When tetragonal AlGaAs2(112) [zincblende (110)] on cubic RbCaF3(110) is calculated with r2SCAN+rVV10 with HSE06 band edges, the VBM of AlGaAs2 relative to RbCaF3 is 5.71 eV and the CBM of AlGaAs2 relative to RbCaF3 is -1.26 eV.

We ran r2SCAN+rVV10 on a bcc Nb(110)/monoclinic ZnWO4(010) junction and found that its shortest nearest-neighbour distance across the interface is 2.08 angstrom and its interface dipole potential is 0.530 eV.

We ran r2SCAN+rVV10 on I4/mmm TiAl3(101) on Pmn21 Cu2CdSiS4(010) (remark: this method failed a lab check: work of separation) and found that its separation work is 1.45 J/m².

When Fm-3m CaF2(110) on F-43m ZnS(110) is calculated with r2SCAN+rVV10 with HSE06 band edges, the VBM of CaF2 relative to ZnS is -4.32 eV and the CBM of CaF2 relative to ZnS is 1.77 eV.